Relaxed structures from a DFT study of P on O's site in Ga2O3 (C2/m)

They can include metastable forms and reference structures, such as a clean host or a free molecule. Learned potentials proposed many of the starting structures, and made any amorphous part.

A periodic cell (Ga68O101P, charge +2, net moment 1 μB), relaxed in HSE06:
170
Lattice="-3.3507 -4.5598 -11.2842 -1.3888 -12.1593 5.641 -10.8679 6.0797 -5.6454" pbc="T T T"
Ga -13.517 -1.507 -15.265
Ga -13.479 1.533 -15.25
O -13.026 -4.546 -13.56
O -13.025 -1.525 -13.5
O -13.044 1.536 -13.458
Ga -10.154 -3.04 -12.956
Ga -10.187 0.012 -12.952
O -9.185 -1.507 -12.675
Ga -13.356 -6.078 -12.441
Ga -13.386 -3.051 -12.377
Ga -13.381 -0.04 -12.328
Ga -7.265 -4.549 -12.232
O -11.491 -6.085 -11.759
O -11.495 -3.048 -11.677
O -5.364 -4.541 -11.627
O -11.513 -0.002 -11.626
O -13.546 -7.596 -11.043
O -13.531 -4.571 -11.026
O -7.413 -6.066 -10.882
O -7.431 -3.03 -10.896
O -13.553 -1.547 -10.921
Ga -11.636 -7.629 -10.351
Ga -11.695 -10.632 -10.252
Ga -11.629 -4.557 -10.342
Ga -5.527 -6.056 -10.19
Ga -5.537 -3.033 -10.233
Ga -11.677 -1.566 -10.232
Ga -11.681 1.404 -10.163
O -9.741 -7.6 -9.956
O -9.733 -4.552 -9.961
O -3.615 -6.056 -9.898
O -9.773 -1.53 -9.913
O -9.789 1.514 -9.915
Ga -8.778 -9.109 -9.61
Ga -8.776 -6.078 -9.621
Ga -8.772 -3.037 -9.606
Ga -8.796 -0.007 -9.618
O -11.901 -6.093 -9.266
O -12.066 -12.141 -9.081
O -12.035 -9.097 -9.12
O -5.859 -4.53 -9.054
O -12.018 -3.092 -9.108
O -5.925 -1.516 -9.108
O -5.885 -7.56 -9.033
O -12.043 -0.078 -9.041
O -12.033 2.914 -8.998
O -14.223 -7.419 -8.084
O -8.336 -12.14 -7.823
O -8.32 -9.112 -7.842
O -8.335 -6.085 -7.847
O -8.3 -3.044 -7.842
O -8.329 -0.016 -7.849
Ga -11.45 -6.085 -7.483
Ga -5.516 -1.549 -7.352
Ga -5.441 -10.607 -7.278
Ga -11.599 -9.099 -7.337
Ga -5.419 -7.577 -7.266
P -13.787 -6.075 -7.334
Ga -5.398 -4.544 -7.285
Ga -11.596 -3.085 -7.328
Ga -11.574 -0.048 -7.271
Ga -5.428 -13.631 -7.246
Ga -11.554 2.997 -7.219
O -10.6 4.557 -7.068
O -4.425 -12.119 -7.017
O -10.614 -10.612 -7.014
O -4.434 -9.102 -6.986
O -10.572 -7.604 -7.029
O -4.415 -6.063 -6.987
O -10.556 -4.571 -7.031
O -4.397 -2.989 -7.031
O -10.603 -1.577 -7
O -10.58 1.47 -6.989
Ga -8.692 -10.613 -6.687
Ga -8.656 -7.599 -6.687
Ga -8.638 -4.568 -6.696
Ga -8.686 -1.537 -6.699
Ga -8.679 1.51 -6.702
Ga -8.677 -13.644 -6.629
Ga -2.565 -3.159 -6.55
O -6.773 -13.656 -5.978
O -6.784 -10.621 -5.995
O -12.965 -8.985 -6.029
O -6.771 -7.597 -5.984
O -6.756 -4.565 -6.007
O -6.78 -1.528 -6.011
O -6.788 1.519 -6.013
O -8.852 -12.145 -5.281
O -8.844 -9.108 -5.29
O -8.831 -6.081 -5.284
O -8.826 -3.047 -5.293
O -8.831 -0.016 -5.297
O -8.84 3.034 -5.292
O -2.683 -4.603 -5.227
O -2.768 -1.682 -5.091
Ga -6.952 -0.005 -4.661
Ga -6.974 -12.143 -4.608
Ga -6.95 -9.109 -4.607
Ga -6.941 -6.099 -4.579
Ga -6.957 -3.075 -4.607
Ga -6.98 3.07 -4.604
Ga -13.092 -7.776 -4.425
O -4.818 -0.006 -4.414
O -5.06 -12.159 -4.315
O -11.199 -7.61 -4.313
O -11.21 -4.566 -4.334
O -5.05 -3.124 -4.271
O -11.185 -1.513 -4.298
O -11.165 1.539 -4.264
O -5.003 -15.184 -4.245
Ga -4.039 -13.66 -4.175
Ga -4.046 -10.656 -4.184
O -5.023 -9.139 -4.227
O -5.021 -6.129 -4.241
Ga -10.176 -9.125 -3.994
Ga -4.006 -7.631 -3.956
Ga -10.197 -6.084 -4.021
Ga -10.196 -3.044 -4.044
Ga -10.184 0.011 -4.025
Ga -4.042 -4.622 -3.934
Ga -4.157 -1.639 -3.775
O -7.331 -10.624 -3.469
O -7.145 -1.506 -3.485
O -7.164 1.496 -3.473
O -7.281 -7.618 -3.423
O -7.286 -4.58 -3.439
O -3.362 -10.815 -2.442
O -9.714 -3.052 -2.288
O -9.736 -9.128 -2.217
O -3.562 -7.625 -2.168
O -9.748 -6.088 -2.247
O -3.551 -4.556 -2.176
O -3.535 -1.522 -2.107
O -3.549 1.542 -2.115
Ga -6.907 -10.602 -1.714
Ga -6.807 -7.604 -1.656
Ga -6.792 -4.567 -1.677
Ga -6.772 -1.52 -1.695
O -5.942 -12.154 -1.465
O -5.8 -9.157 -1.389
O -5.81 -6.091 -1.365
O -11.988 -4.549 -1.435
O -5.795 -3.046 -1.401
O -5.782 0.007 -1.435
Ga -10.062 -7.595 -1.071
Ga -10.048 -4.563 -1.116
Ga -3.909 -6.054 -1.033
Ga -3.91 -3.052 -0.968
Ga -3.965 -9.009 -0.913
O -2.104 -9.269 -0.39
O -8.169 -7.602 -0.38
O -8.157 -4.566 -0.408
O -2.043 -6.095 -0.329
O -2.025 -3.038 -0.299
Ga -4.61 -12.162 -0.196
O -10.221 -6.07 0.331
O -4.087 -7.563 0.411
O -4.076 -4.551 0.385
O -4.171 -10.477 0.548
Ga -2.213 -7.486 1.115
Ga -2.203 -4.507 1.097
Ga -2.236 -10.475 1.21
O -6.465 -9.043 1.369
O -6.436 -6.05 1.37
Ga -5.453 -7.547 1.701
Ga -5.566 -10.525 1.86
O -2.533 -12.162 2.086
O -2.565 -6.011 2.245
O -2.562 -8.997 2.268
Ga -2.108 -12.157 3.956

A periodic cell (Ga68O101P, charge +3), relaxed in HSE06:
170
Lattice="-3.3507 -4.5598 -11.2842 -1.3888 -12.1593 5.641 -10.8679 6.0797 -5.6454" pbc="T T T"
Ga -13.528 -1.517 -15.25
Ga -13.558 1.505 -15.269
O -13.063 -4.55 -13.493
O -13.061 -1.521 -13.487
O -13.059 1.514 -13.513
Ga -10.163 -3.024 -12.937
Ga -10.129 0.016 -12.944
O -9.197 -4.562 -12.65
O -9.16 -1.511 -12.64
Ga -13.426 -6.06 -12.328
Ga -13.368 -3.044 -12.327
Ga -13.35 0.009 -12.342
O -5.38 -4.529 -11.734
O -11.476 0.009 -11.66
O -11.52 -6.071 -11.641
O -11.5 -3.04 -11.636
O -7.429 -6.064 -11.055
O -13.589 -7.599 -10.927
O -13.563 -4.568 -10.92
O -7.43 -3.061 -10.927
O -13.55 -1.519 -10.924
Ga -5.514 -5.961 -10.478
Ga -11.726 -7.599 -10.254
Ga -11.666 1.513 -10.259
Ga -11.714 -10.647 -10.224
Ga -11.693 -4.563 -10.234
Ga -5.566 -3.023 -10.241
Ga -11.657 -1.538 -10.243
O -9.795 -7.608 -9.99
O -3.716 -6.11 -9.872
O -9.762 -4.556 -9.867
O -9.752 -1.546 -9.889
O -9.754 1.499 -9.934
Ga -8.829 -9.139 -9.838
Ga -8.826 -6.079 -9.847
Ga -8.742 -3.046 -9.596
Ga -8.797 -0.022 -9.577
O -12.018 -12.148 -9.056
O -12.009 -9.116 -9.084
O -12.005 -6.089 -9.083
O -5.897 -4.621 -9.131
O -12.015 -3.053 -9.074
O -5.909 -1.539 -9.059
O -11.998 -0.013 -9.107
O -11.974 3.04 -9.103
P -6.9 -7.606 -8.56
O -7.948 -8.817 -8.139
O -7.947 -6.393 -8.147
O -8.298 -12.154 -7.815
O -8.293 -3.046 -7.814
O -8.322 0.021 -7.82
Ga -11.519 -0.031 -7.353
Ga -5.451 -13.661 -7.308
Ga -5.457 -10.617 -7.333
Ga -11.54 -9.116 -7.322
Ga -11.54 -6.088 -7.323
Ga -5.452 -4.579 -7.338
Ga -11.539 -3.064 -7.31
Ga -5.436 -1.536 -7.286
Ga -11.538 3.037 -7.332
O -10.484 -10.608 -7.059
O -10.476 -7.603 -7.111
O -10.493 -4.592 -7.062
O -4.472 -12.134 -7.036
O -4.418 -9.141 -6.951
O -4.46 -3.068 -7.035
O -10.549 -1.546 -7.014
O -10.59 1.51 -6.989
O -10.592 4.567 -6.998
Ga -5.353 -7.595 -6.915
O -4.411 -6.053 -6.95
Ga -8.649 -13.725 -6.695
Ga -2.532 -3.049 -6.717
Ga -8.649 -1.477 -6.672
Ga -8.669 1.536 -6.652
Ga -8.676 -10.797 -6.511
Ga -8.683 -4.398 -6.513
Ga -8.74 -7.601 -6.418
O -6.783 -13.675 -5.996
O -6.81 -10.592 -6.026
O -12.868 -9.117 -6.034
O -12.874 -6.094 -6.042
O -6.808 -4.604 -6.033
O -12.885 -3.062 -6.018
O -6.781 -1.518 -5.989
O -6.782 1.532 -5.984
O -6.851 -7.599 -5.769
O -8.867 -9.163 -5.301
O -8.87 -6.032 -5.311
O -2.665 -4.55 -5.3
O -2.682 -1.532 -5.317
O -8.846 0.027 -5.26
O -8.847 3.047 -5.26
O -8.822 -12.201 -5.216
O -8.832 -2.989 -5.221
Ga -13.057 -7.606 -4.642
Ga -6.916 -3.001 -4.57
Ga -6.944 0.026 -4.578
Ga -6.941 3.052 -4.568
Ga -6.925 -12.188 -4.55
Ga -6.937 -9.123 -4.476
Ga -6.934 -6.081 -4.487
O -5.057 -15.213 -4.287
O -5.036 -12.161 -4.284
O -5.026 -9.11 -4.257
O -11.123 -7.596 -4.334
O -5.02 -6.105 -4.254
O -11.15 -4.527 -4.302
O -5.023 -3.05 -4.298
O -11.182 -1.491 -4.273
O -5.029 0.002 -4.279
O -11.23 1.553 -4.226
Ga -4.065 -13.694 -3.991
Ga -4.041 -10.644 -3.988
Ga -3.994 -7.613 -3.961
Ga -10.214 -6.053 -3.952
Ga -4.025 -4.57 -4.037
Ga -4.033 -1.519 -4.041
Ga -10.194 0.026 -3.971
Ga -10.21 -9.133 -3.942
Ga -10.202 -2.999 -3.938
O -7.292 -10.655 -3.416
O -7.3 -4.542 -3.444
O -7.286 -1.5 -3.439
O -7.277 1.537 -3.42
O -7.363 -7.599 -3.343
O -3.556 -4.572 -2.264
O -3.551 -1.531 -2.273
O -3.587 -13.695 -2.229
O -3.582 -10.651 -2.218
O -9.74 -9.114 -2.186
O -3.569 -7.626 -2.197
O -9.738 -6.069 -2.197
O -9.71 -3.021 -2.187
O -3.574 1.52 -2.24
Ga -6.857 -4.556 -1.665
Ga -6.854 -1.51 -1.672
Ga -6.825 -10.654 -1.63
Ga -6.836 -7.61 -1.593
O -5.835 -12.175 -1.377
O -5.836 -9.129 -1.365
O -5.856 -6.071 -1.369
O -11.966 -4.535 -1.396
O -5.851 -3.037 -1.404
Ga -3.939 -3.049 -1.164
Ga -3.914 -12.174 -1.079
Ga -3.944 -6.105 -1.12
Ga -3.938 0.003 -1.145
Ga -3.923 -9.147 -1.049
Ga -10.063 -7.59 -1.026
Ga -10.071 -4.547 -1.038
O -2.023 -6.123 -0.436
O -8.182 -4.572 -0.359
O -8.188 -7.594 -0.322
O -2.028 -3.046 -0.338
O -4.081 -4.592 0.236
O -4.077 -10.653 0.341
O -4.081 -7.6 0.361
O -10.249 -6.086 0.37
Ga -2.161 -4.687 0.815
Ga -2.2 -10.634 1.022
Ga -2.215 -7.627 1.037
O -6.409 -9.106 1.381
O -6.419 -6.098 1.412
Ga -5.429 -10.635 1.623
Ga -5.398 -7.61 1.686
O -2.503 -12.165 2.157
O -2.557 -9.121 2.2
O -2.551 -6.026 2.158
Ga -2.048 -12.138 3.918

A periodic cell (Ga68O101P, charge +1), relaxed in HSE06:
170
Lattice="-3.3507 -4.5598 -11.2842 -1.3888 -12.1593 5.641 -10.8679 6.0797 -5.6454" pbc="T T T"
Ga -13.496 1.56 -15.262
Ga -13.537 -1.499 -15.25
O -13.061 -4.548 -13.494
O -13.074 -1.508 -13.473
O -13.025 1.549 -13.494
Ga -10.181 -3.034 -12.951
Ga -10.175 -0.004 -12.954
O -9.204 -4.555 -12.672
O -9.192 -1.522 -12.658
Ga -13.413 -6.062 -12.323
Ga -13.361 -3.043 -12.314
Ga -13.335 0.035 -12.323
O -5.381 -4.54 -11.687
O -11.505 -6.07 -11.645
O -11.499 -3.047 -11.629
O -11.496 -0.007 -11.634
O -7.497 -6.05 -11.108
O -13.571 -7.589 -10.93
O -13.551 -4.571 -10.905
O -7.441 -3.031 -10.936
O -13.55 -1.526 -10.895
Ga -11.717 -7.623 -10.254
Ga -5.501 -5.916 -10.322
Ga -11.698 -10.657 -10.243
Ga -11.68 -4.574 -10.228
Ga -5.545 -2.953 -10.245
Ga -11.661 -1.53 -10.219
Ga -11.663 1.523 -10.224
O -9.815 -7.673 -9.988
Ga -8.841 -6.151 -9.876
O -3.624 -6.038 -9.891
O -9.749 -1.549 -9.891
O -9.763 1.506 -9.907
O -9.748 -4.595 -9.844
Ga -8.813 -9.18 -9.635
Ga -8.743 -3.064 -9.603
Ga -8.779 -0.015 -9.621
O -12.053 -12.167 -9.075
O -12.025 -9.135 -9.087
O -12.005 -6.097 -9.082
O -5.892 -4.416 -9.091
O -12.001 -3.059 -9.07
O -5.906 -1.465 -9.073
O -12.006 -0.009 -9.073
O -11.978 3.049 -9.088
P -6.396 -7.385 -8.834
O -7.86 -6.677 -8.321
O -8.322 -12.204 -7.851
O -8.369 -9.226 -7.844
O -8.332 -3.048 -7.81
O -8.332 0.016 -7.844
Ga -5.432 -13.668 -7.303
Ga -5.447 -10.618 -7.304
Ga -11.537 -9.122 -7.321
Ga -11.544 -6.095 -7.316
Ga -5.412 -4.536 -7.33
Ga -11.544 -3.058 -7.302
Ga -5.433 -1.507 -7.304
Ga -11.572 -0.011 -7.297
Ga -11.572 3.032 -7.304
O -10.501 -7.594 -7.092
O -10.508 -4.587 -7.062
O -4.452 -12.144 -7.017
O -10.579 -10.653 -7.01
O -4.431 -3.015 -7.012
O -10.575 -1.529 -7.002
O -10.596 1.51 -6.985
O -10.586 4.557 -7.009
O -4.397 -9.15 -6.91
Ga -5.28 -7.564 -6.941
O -4.362 -5.983 -6.863
Ga -8.674 -13.704 -6.69
Ga -8.67 -10.711 -6.677
Ga -2.509 -3.017 -6.697
Ga -8.668 -1.47 -6.689
Ga -8.686 1.532 -6.676
Ga -8.642 -7.735 -6.649
Ga -8.698 -4.404 -6.502
O -6.802 -4.594 -6.057
O -6.774 -13.672 -6.007
O -6.779 -10.635 -5.991
O -12.869 -9.094 -6.02
O -12.874 -6.074 -6.024
O -6.789 -1.517 -6.008
O -6.796 1.519 -5.997
O -6.796 -7.615 -5.85
O -8.837 -6.071 -5.409
O -8.83 -12.165 -5.28
O -8.839 -9.143 -5.26
O -2.651 -4.525 -5.266
O -2.677 -1.51 -5.305
O -8.863 0.022 -5.269
O -8.858 3.034 -5.269
O -8.833 -2.99 -5.224
Ga -6.936 -12.128 -4.595
Ga -13.049 -7.602 -4.616
Ga -6.944 -6.093 -4.556
Ga -6.918 -3.01 -4.578
Ga -6.961 0.018 -4.594
Ga -6.967 3.037 -4.587
Ga -6.961 -9.12 -4.517
O -5.017 -15.171 -4.283
O -5.03 -12.138 -4.27
O -11.127 -7.596 -4.32
O -11.119 -4.545 -4.314
O -5.026 -3.054 -4.307
O -11.173 -1.491 -4.27
O -5.044 -0.005 -4.288
O -5.037 -9.1 -4.231
O -5.031 -6.101 -4.245
O -11.258 1.574 -4.202
Ga -4.038 -13.653 -3.983
Ga -4.04 -10.623 -3.979
Ga -10.184 -9.128 -3.966
Ga -10.157 -6.077 -4.017
Ga -4.028 -4.573 -4.019
Ga -4.041 -1.521 -4.043
Ga -10.219 0.049 -3.973
Ga -4.007 -7.604 -3.94
Ga -10.201 -3.001 -3.939
O -7.301 -4.557 -3.466
O -7.3 -10.635 -3.41
O -7.363 -7.588 -3.388
O -7.291 -1.506 -3.45
O -7.307 1.524 -3.432
O -3.551 -1.517 -2.289
O -3.563 -13.66 -2.218
O -3.576 -10.63 -2.207
O -9.737 -9.119 -2.196
O -3.562 -7.608 -2.179
O -9.725 -6.08 -2.238
O -3.58 -4.575 -2.244
O -9.706 -3.022 -2.191
O -3.582 1.515 -2.23
Ga -6.838 -4.56 -1.676
Ga -6.841 -1.514 -1.683
Ga -6.83 -10.642 -1.637
Ga -6.854 -7.61 -1.633
O -5.83 -12.153 -1.366
O -5.844 -9.119 -1.368
O -5.864 -6.089 -1.403
O -11.957 -4.55 -1.391
O -5.844 -3.037 -1.437
Ga -3.911 -12.151 -1.061
Ga -10.069 -7.595 -1.054
Ga -3.964 -6.089 -1.072
Ga -10.054 -4.562 -1.064
Ga -3.914 -3.033 -1.139
Ga -3.933 -0.003 -1.124
Ga -3.928 -9.13 -1.034
O -2.015 -9.141 -0.363
O -8.197 -7.613 -0.351
O -2.058 -6.094 -0.364
O -8.182 -4.575 -0.387
O -2.062 -3.059 -0.387
O -10.222 -6.071 0.341
O -4.177 -4.627 0.281
O -4.08 -10.649 0.356
O -4.095 -7.634 0.365
Ga -2.183 -10.645 1.033
Ga -2.303 -4.637 0.978
Ga -2.216 -7.626 1.052
O -6.439 -9.141 1.365
O -6.443 -6.133 1.362
Ga -5.437 -10.651 1.637
Ga -5.435 -7.637 1.662
O -2.504 -12.16 2.18
O -2.521 -9.143 2.204
O -2.567 -6.124 2.21
Ga -2.062 -12.153 3.951

A periodic cell (Ga68O101P, charge +2, net moment 1 μB), relaxed in HSE06:
170
Lattice="-3.3507 -4.5598 -11.2842 -1.3888 -12.1593 5.641 -10.8679 6.0797 -5.6454" pbc="T T T"
Ga -13.516 1.517 -15.261
O -13.029 -4.574 -13.498
O -13.058 -1.514 -13.494
O -13.022 1.539 -13.492
Ga -10.171 -3.09 -12.961
Ga -10.172 -0.107 -12.971
O -9.184 -4.598 -12.659
O -9.165 -1.588 -12.664
Ga -13.395 -6.08 -12.333
Ga -13.361 -3.051 -12.343
Ga -13.367 0.012 -12.331
O -11.502 -3.047 -11.653
O -11.497 0.003 -11.654
O -11.512 -6.099 -11.628
O -5.387 -4.575 -11.644
O -13.57 -7.607 -10.903
O -7.444 -6.096 -10.925
O -13.549 -4.568 -10.929
O -7.435 -3.057 -10.926
O -13.549 -1.507 -10.934
Ga -11.674 -10.662 -10.263
Ga -11.678 -4.537 -10.251
Ga -11.7 -7.596 -10.232
Ga -5.549 -6.083 -10.237
Ga -5.554 -3.049 -10.232
Ga -11.676 -1.504 -10.245
Ga -11.675 1.531 -10.231
O -3.632 -6.08 -9.921
O -9.776 -4.554 -9.909
O -9.769 -1.524 -9.92
O -9.735 1.534 -9.948
O -9.807 -7.607 -9.798
Ga -8.794 -9.136 -9.667
Ga -8.799 -6.075 -9.663
Ga -8.774 -3.039 -9.629
Ga -8.776 -0.018 -9.636
O -12.042 -12.178 -9.096
O -12.031 -9.14 -9.08
O -5.885 -7.599 -9.062
O -12.045 -6.056 -9.075
O -5.905 -4.573 -9.082
O -12.043 -3.011 -9.092
O -5.902 -1.525 -9.085
O -12.007 0.03 -9.086
O -11.936 3.085 -9.085
O -8.3 -12.189 -7.856
O -8.304 -9.166 -7.886
O -8.344 -6.071 -7.871
O -8.315 -3.027 -7.853
O -8.318 0.02 -7.861
Ga -5.43 -13.675 -7.296
Ga -5.412 -10.65 -7.31
Ga -11.689 -9.354 -7.323
Ga -5.265 -7.599 -7.34
Ga -11.728 -5.841 -7.308
Ga -5.452 -4.561 -7.311
Ga -11.593 -2.928 -7.318
Ga -5.473 -1.517 -7.309
Ga -11.574 0.051 -7.304
Ga -11.555 3.069 -7.283
O -10.547 4.577 -7.061
O -4.431 -12.167 -7.012
O -10.567 -10.757 -7.044
O -4.39 -9.151 -7.017
O -4.397 -6.038 -7.022
O -10.598 -4.435 -7.04
O -4.483 -3.037 -7.016
O -10.572 -1.453 -7.02
O -10.569 1.553 -7.027
Ga -8.279 -7.631 -6.834
Ga -8.645 -13.71 -6.696
Ga -8.645 -10.694 -6.694
Ga -8.684 -4.525 -6.695
Ga -2.601 -3.046 -6.7
Ga -8.668 -1.501 -6.701
Ga -8.672 1.52 -6.683
P -10.642 -7.572 -6.339
O -6.769 -13.692 -6.001
O -6.746 -10.65 -6.01
O -12.978 -9.117 -5.983
O -6.624 -7.599 -6.023
O -13.021 -6.047 -5.965
O -6.783 -4.573 -6.009
O -6.797 -1.518 -6.001
O -6.797 1.537 -6.011
O -8.817 -12.171 -5.288
O -8.732 -9.166 -5.3
O -8.778 -6.052 -5.3
O -2.696 -4.544 -5.27
O -8.843 -3.039 -5.282
O -2.813 -1.52 -5.265
O -8.839 0.008 -5.288
O -8.832 3.047 -5.301
O -10.924 -7.596 -4.705
Ga -6.931 -12.173 -4.597
Ga -6.862 -9.154 -4.579
Ga -13.303 -7.581 -4.59
Ga -6.879 -6.062 -4.584
Ga -6.973 -3.045 -4.598
Ga -6.976 -0.003 -4.592
Ga -6.944 3.027 -4.605
O -5.032 -15.208 -4.261
O -5.025 -12.156 -4.257
O -4.985 -9.126 -4.263
O -5 -6.085 -4.263
O -11.147 -4.56 -4.294
O -5.073 -3.068 -4.257
O -11.168 -1.504 -4.275
O -5.077 0.016 -4.265
O -11.154 1.529 -4.27
Ga -4.055 -13.684 -3.965
Ga -4.009 -10.652 -3.978
Ga -10.009 -9.228 -3.975
Ga -3.999 -7.601 -3.975
Ga -10.035 -5.955 -3.955
Ga -4.033 -4.556 -3.976
Ga -10.185 -3.012 -3.979
Ga -4.153 -1.523 -3.954
Ga -10.172 0.008 -3.978
Ga -10.155 3.043 -3.986
O -7.267 -7.604 -3.47
O -7.295 -10.642 -3.44
O -7.316 -4.575 -3.432
O -7.294 -1.533 -3.434
O -7.31 1.516 -3.44
O -3.618 -13.671 -2.181
O -3.564 -10.64 -2.196
O -9.715 -9.088 -2.218
O -3.564 -7.596 -2.199
O -9.717 -6.092 -2.204
O -3.564 -4.551 -2.207
O -9.712 -3.049 -2.205
O -3.584 -1.532 -2.215
O -3.563 1.493 -2.212
Ga -6.848 -10.626 -1.661
Ga -6.819 -7.595 -1.681
Ga -6.833 -4.565 -1.66
Ga -6.84 -1.544 -1.661
O -5.88 -12.152 -1.373
O -5.839 -9.117 -1.39
O -5.833 -6.077 -1.386
O -11.957 -4.555 -1.374
O -5.846 -3.054 -1.338
Ga -4.005 -12.136 -1.053
Ga -3.92 -6.075 -1.053
Ga -3.934 -9.109 -1.04
Ga -10.051 -7.596 -1.015
Ga -10.06 -4.546 -1.022
Ga -3.924 -3.043 -1.049
Ga -3.922 -0.013 -1.049
O -2.047 -9.106 -0.356
O -8.163 -7.594 -0.382
O -2.041 -6.06 -0.36
O -8.168 -4.563 -0.353
O -2.033 -3.029 -0.357
O -4.122 -10.621 0.375
O -4.092 -7.59 0.361
O -10.218 -6.08 0.355
O -4.09 -4.548 0.356
Ga -2.197 -4.56 1.048
Ga -2.227 -10.619 1.06
Ga -2.211 -7.589 1.051
O -6.434 -9.116 1.373
O -6.425 -6.093 1.368
Ga -5.459 -10.637 1.669
Ga -5.428 -7.61 1.659
O -2.472 -12.175 2.211
O -2.532 -9.118 2.211
O -2.54 -6.073 2.208
Ga -2.076 -12.149 4.007

A periodic cell (Ga68O101P, net moment 1 μB), relaxed in HSE06:
170
Lattice="-3.3507 -4.5598 -11.2842 -1.3888 -12.1593 5.641 -10.8679 6.0797 -5.6454" pbc="T T T"
Ga -13.516 1.512 -15.268
O -13.038 -4.574 -13.498
O -13.066 -1.523 -13.494
O -13.051 1.518 -13.495
Ga -10.179 -3.079 -12.956
Ga -10.183 -0.087 -12.966
O -9.182 -4.583 -12.655
O -9.176 -1.576 -12.662
Ga -13.396 -6.085 -12.335
Ga -13.383 -3.053 -12.341
Ga -13.393 -0.001 -12.33
O -11.514 -3.05 -11.653
O -11.516 -0.015 -11.654
O -11.511 -6.096 -11.629
O -5.381 -4.571 -11.649
O -13.567 -7.607 -10.917
O -7.438 -6.087 -10.926
O -13.564 -4.564 -10.935
O -7.436 -3.059 -10.92
O -13.569 -1.52 -10.934
Ga -11.684 -10.658 -10.252
Ga -11.699 -7.6 -10.219
Ga -5.547 -6.082 -10.237
Ga -11.687 -4.542 -10.249
Ga -5.543 -3.045 -10.238
Ga -11.687 -1.51 -10.247
Ga -11.698 1.521 -10.239
O -3.631 -6.087 -9.93
O -9.78 -4.553 -9.913
O -9.779 -1.529 -9.916
O -9.768 1.515 -9.938
O -9.798 -7.601 -9.744
Ga -8.779 -9.14 -9.644
Ga -8.78 -6.061 -9.646
Ga -8.777 -3.04 -9.62
Ga -8.783 -0.019 -9.636
O -12.053 -12.179 -9.095
O -12.064 -9.15 -9.089
O -5.885 -7.602 -9.071
O -12.066 -6.05 -9.087
O -5.877 -4.564 -9.09
O -12.05 -3.017 -9.092
O -5.889 -1.529 -9.082
O -12.031 0.017 -9.086
O -11.947 3.08 -9.091
O -8.216 -9.2 -7.895
O -8.218 -6.002 -7.895
O -8.32 0.019 -7.86
O -8.305 -12.187 -7.847
O -8.309 -3.015 -7.848
Ga -5.433 -13.681 -7.302
Ga -5.425 -10.658 -7.311
Ga -11.687 -9.297 -7.315
Ga -5.33 -7.607 -7.324
Ga -11.69 -5.903 -7.313
Ga -5.451 -4.561 -7.312
Ga -11.585 -2.953 -7.319
Ga -5.461 -1.518 -7.306
Ga -11.578 0.04 -7.31
Ga -11.56 3.061 -7.295
O -10.577 -10.744 -7.054
O -10.585 -4.453 -7.052
O -10.553 4.571 -7.062
O -4.429 -12.173 -7.024
O -4.415 -9.149 -7.022
O -4.424 -6.06 -7.023
O -4.471 -3.037 -7.02
O -10.575 -1.463 -7.025
O -10.575 1.544 -7.026
Ga -8.342 -7.602 -6.889
Ga -8.653 -13.702 -6.684
Ga -8.652 -10.684 -6.677
Ga -8.664 -4.52 -6.676
Ga -2.594 -3.055 -6.699
Ga -8.667 -1.498 -6.693
Ga -8.672 1.522 -6.689
P -10.537 -7.599 -6.448
O -6.765 -13.701 -6
O -6.734 -10.688 -6.001
O -13.01 -9.161 -5.983
O -6.694 -7.604 -6.021
O -13.013 -6.029 -5.982
O -6.75 -4.521 -5.996
O -6.784 -1.498 -5.998
O -6.791 1.538 -6.006
O -8.821 -12.204 -5.281
O -2.725 -4.573 -5.27
O -8.832 -2.999 -5.28
O -2.782 -1.514 -5.271
O -8.837 0.014 -5.287
O -8.835 3.043 -5.3
O -8.727 -9.301 -5.234
O -8.734 -5.9 -5.228
O -10.914 -7.599 -4.755
Ga -6.925 -12.175 -4.596
Ga -6.903 -9.161 -4.572
Ga -13.235 -7.593 -4.631
Ga -6.915 -6.042 -4.565
Ga -6.953 -3.03 -4.595
Ga -6.964 0.004 -4.592
Ga -6.948 3.031 -4.603
O -5.02 -15.208 -4.27
O -5.014 -12.169 -4.262
O -5.011 -9.123 -4.271
O -5.026 -6.086 -4.263
O -11.161 -4.551 -4.292
O -5.051 -3.04 -4.251
O -11.166 -1.51 -4.279
O -5.062 0.023 -4.255
O -11.156 1.523 -4.274
Ga -4.037 -13.689 -3.968
Ga -4.028 -10.647 -3.984
Ga -10.056 -9.219 -3.989
Ga -4.025 -7.601 -3.978
Ga -10.063 -5.976 -3.982
Ga -4.056 -4.557 -3.976
Ga -10.177 -3.019 -3.986
Ga -4.109 -1.507 -3.958
Ga -10.172 0.003 -3.981
Ga -10.159 3.037 -3.986
O -7.284 -7.602 -3.459
O -7.25 -10.668 -3.417
O -7.259 -4.531 -3.403
O -7.285 -1.517 -3.429
O -7.31 1.52 -3.438
O -3.604 -13.679 -2.186
O -3.588 -10.632 -2.203
O -9.732 -9.094 -2.223
O -3.578 -7.594 -2.203
O -9.727 -6.092 -2.216
O -3.58 -4.55 -2.207
O -9.705 -3.049 -2.211
O -3.576 -1.521 -2.208
O -3.564 1.503 -2.205
Ga -6.827 -7.593 -1.677
Ga -6.834 -1.532 -1.656
Ga -6.829 -10.633 -1.645
Ga -6.815 -4.551 -1.636
O -5.863 -12.161 -1.355
O -5.842 -9.11 -1.375
O -5.834 -6.079 -1.373
O -11.956 -4.559 -1.382
O -5.838 -3.034 -1.3
Ga -3.983 -12.14 -1.056
Ga -3.923 -6.075 -1.05
Ga -3.936 -9.108 -1.04
Ga -10.054 -7.596 -1.03
Ga -10.054 -4.551 -1.037
Ga -3.917 -3.037 -1.047
Ga -3.92 -0.005 -1.043
O -2.048 -9.1 -0.363
O -8.168 -7.594 -0.377
O -2.044 -6.063 -0.365
O -2.033 -3.033 -0.361
O -8.163 -4.558 -0.347
O -10.222 -6.085 0.345
O -4.122 -10.61 0.375
O -4.095 -7.587 0.365
O -4.091 -4.549 0.357
Ga -2.224 -10.624 1.05
Ga -2.209 -7.596 1.046
Ga -2.2 -4.563 1.048
O -6.437 -9.109 1.38
O -6.429 -6.087 1.371
Ga -5.451 -10.626 1.674
Ga -5.43 -7.602 1.669
O -2.468 -12.185 2.195
O -2.543 -9.12 2.208
O -2.531 -6.083 2.2
Ga -2.078 -12.153 3.99
